Calculated properties

LaN4Zr3 in Pm-3m, No. 221 by PBEsol => wavenumber of the lowest-lying optical phonon at the Brillouin zone centre (negative if imaginary) 86.96 1/cm